{"formula": "bare p(2×2) buckled-dimer (100) surface of silicon modified by adding 5.1 HCl per square nanometer", "case": "recoil ejection of SiHCl from the surface, whole SiHCl group kicked along the outward surface normal, 2 Si–Si bonds to the surface, group's Si atom 1.93 Å below the topmost atom, 1.18 nm² cell, 0 K", "xc": "RPBE on r²SCAN geometries", "remark": "the same calculation in r2SCAN missed its lab check on differences between elements' cohesive energies", "frozen-atom removal energy (to take neutral SiHCl far away with every atom frozen) [eV]": 3.49}
{"formula": "amorphous SiO2 with 4.1 Si-CH3 per nm²", "case": "recoil ejection of H from the surface, kick along the outward normal to the H atom, which has 1 H-C bond to the surface and is outermost, 1.45 nm² cell at 0 K", "xc": "HSE06 on r²SCAN geometries", "remark": "not checked against measurements; a learned potential made the glass", "frozen-atom removal energy (to take neutral H far away with every atom frozen) [eV]": 4.89}
{"formula": "rearranged a-Si3N4 + F + NH system", "case": "recoil ejection of NH from the surface, NH with 2 N-Si bonds to the surface given a translational kick straight out along the normal, its N starting 0.68 Å under the highest atom, in a 1.16 nm² cell at 0 K", "xc": "r2SCAN", "remark": "not checked against measurements; a learned potential made the glass", "frozen-atom removal energy (to take neutral NH far away with every atom frozen) [eV]": 6.86}